Simulation summary

HSE06 ΔSCF on r2SCAN geometries gives Ta on W's site in 2H-WS2 [P63/mmc] (2H polytype, at the measured lattice, charge -1, atom: W with 6 S at 2.40 to 2.41 Å, 3.2 Å from the defect) (remark: such values missed their lab check, which had only other elements) a W 4f core-level shift (CLS) referenced to the ideal bulk crystal of -0.55 eV.
HSE06 ΔSCF on r2SCAN geometries predicts that rhenium on the tungsten site in 2H-WSe₂ (2H polytype, at the measured lattice, charge +1, atom: W with 6 Se at 2.52 to 2.53 Å, 3.3 Å from the defect) (remark: such values missed their lab check, which had only other elements) has a W 4f core-level shift (CLS) referenced to the ideal bulk crystal of 0.47 eV.